DFT results

When the (0 1 2) facet of Ac2Au intermetallic (#62) is calculated with r²SCAN, the work function is 2.72 eV.
When the (1 1 0) facet of vanadium boride (V5B6) (#141) is calculated with r²SCAN, the work function is 4.64 eV.
When the (21-30) facet of ReB2-type tungsten diboride (#194) is calculated with r²SCAN, the work function is 4.42 eV.
When the (10-2) surface of Ni2GaSi (P21/m) (no spin) is calculated with GGA-PBEsol, the work function is 4.65 eV.
We ran GGA-PBEsol on the (0 0 1) facet of WPt intermetallic (#10) and found that its work function is 4.78 eV.
We ran LDA on the (01-18) surface of Ti4C3N (R-3m) and found that its work function is 4.22 eV.
When the (131) surface of Sc2Ir3Ga (Cmmm) is calculated with r²SCAN, the work function is 4.34 eV.
We ran r2SCAN+rVV10 on the (001) surface of LiPt2Al (I4/mmm) and found that its work function is 3.54 eV.
When the (001) surface of TaWCoSn (I4/mmm) is calculated with r²SCAN, the work function is 4.60 eV.
When the (11-20) facet of Ti2TaO2N (#187) is calculated with r²SCAN, the work function is 3.85 eV.
We ran r²SCAN on the (10-10) facet of Ru2PtSn6 intermetallic (#164) and found that its work function is 4.42 eV.
We ran r²SCAN on the (10-11) facet of YGa2 intermetallic (#191) and found that its work function is 4.09 eV.
When the (1 1 1) facet of niobium platinum silicide (NbPt5Si) (#123) is calculated with r2SCAN+rVV10, the work function is 5.10 eV.
We ran r²SCAN on the (103) surface of CaPt2Ga2 (I4/mmm) and found that its work function is 4.15 eV.
When the (001) surface of CoNi12Ga2Sb (P4/mmm) is calculated with r²SCAN, the work function is 4.34 eV.
We ran r²SCAN on the (031) surface of WNiPd (Pmmn) (no spin) and found that its work function is 4.92 eV.